Calculated properties

Q: What does r2SCAN give for MgNi$_{2}$O$_{3}$(O$_{2}$) [Cmcm, No. 63]?
A: The crystal elongation from the Wulff construction is 1.35, the equilibrium crystal shape (ECS) flatness is 1.468, the fraction of the Wulff shape covered by the predominant {hkl} family is 37 %, the average surface energy γ$_{avg}$ of the Wulff particle is 0.57 J/m² and the formation energy of a 5 nm nanoparticle is -1.145 eV per atom.

Q: What does HSE06 without dispersion (on r2SCAN+rVV10's structures) give for TaPtTe$_{5}$ [Cmcm, No. 63] (scheme: MBD-FI, parts: layers)?
A: The exfoliation energy (HSE06, no vdW correction) is 0.7 meV/Å².

Task: estimate the r2SCAN result for GdWO4Br [P-1] (remark: the magnetic order is undecided).
Answer: max. atomic moment 6.87 μB, saturation magnetization 0.00 T and min(E$_{non}$-FM) − E$_{FM}$ 0.0 meV per magnetic atom

Q: What does r2SCAN give for Tc$_{2}$FeSn$_{3}$ [Cmmm, No. 65]?
A: The max. atomic moment is 2.93 μB, the saturation magnetization is 0.00 T, the magnitude of the spin polarisation P at the Fermi energy is 0.00 % and the min(E$_{non}$-FM) − E$_{FM}$ is -20 meV per magnetic atom.

Q: What does r2SCAN give for the (10-1) La$_{6}$Ir$_{3}$Pd surface [P2$_{1}$/m, No. 11]?
A: The γ$_{surf}$ is 0.64 J/m².

Q: What does r2SCAN give for HgCd$_{4}$O$_{5}$ [R-3m, No. 166] (elements: metals)?
A: The E$_{form}$ of the lowest-energy stoichiometric antisite pair is 1.55 eV.

Q: What does r2SCAN+rVV10 give for Ba$_{2}$PdO$_{3}$ [Immm, No. 71]?
A: The γ (most stable face and termination) is 0.65 J/m².

Q: What does r2SCAN give for the (21-30) Ti$_{3}$Se$_{4}$ surface [P6$_{3}$/m, No. 176]?
A: The work function φ is 4.75 eV.